First-principles data

Calculations on the (101) surface of Zr2N2O (I4/mmm) (11.3 Å film) with HSE yield a specific surface energy of 1.03 J/m2.
With LDA, we obtain for an InGa4As4Sb(010) slab (Cm) (8.2 Å thick layer) (remark: doubtful: it includes the strain energy of another functional's geometry) a specific surface energy of 0.72 J/m2.
With HSE12s, we obtain for a Mg2Y3(101) slab (P4/mmm) (10.9 Å thick layer) (remark: doubtful: it includes the strain energy of another functional's geometry) a specific surface energy of 1.01 J/m2.
Calculations on the (110) surface of Y2PtAl (P4/mmm) (5.0 Å film) with SG4 (remark: doubtful: it includes the strain energy of another functional's geometry) yield a specific surface energy of 1.31 J/m2.
Calculations on a NiAuZn3(010) slab (P21/m) (7.3 Å thick layer) with PET-OMat-S (machine-learned potential) yield a specific surface energy of 1.15 J/m2.
With r²SCAN, we obtain for a RhNbO4(001) slab (P2/c) (7.7 Å thick layer) a specific surface energy of 1.66 J/m2.
Calculations on a WCo(10-10) slab (P63/mmc) (12.4 Å thick layer) with HSE (remark: doubtful: it includes the strain energy of another functional's geometry) yield a specific surface energy of 3.34 J/m2.
With GGA-PBEsol, we obtain for an Au4Ag5(110) slab (I4/mmm) (12.2 Å thick layer) a specific surface energy of 1.11 J/m2.
With EAM (force field), we obtain for a Zr4CoAg(110) slab (P4/mmm) (6.8 Å thick layer) a specific surface energy of 1.55 J/m2.
Calculations on a (100)-oriented surface of LaCoPO (lanthanum cobalt oxyphosphide) (P4/nmm) (7.8 Å thick layer) with vdW-DF-C09 (remark: doubtful: it includes the strain energy of another functional's geometry) yield a specific surface energy of 1.44 J/m2.
With GGA-PBEsol, we obtain for a TiCoSn(10-10) slab (P63/mmc) (11.4 Å thick layer) a specific surface energy of 2.06 J/m2.
With r²SCAN, we obtain for a Ti2CoCu(110) slab (Fm-3m) (6.3 Å thick layer) a specific surface energy of 1.85 J/m2.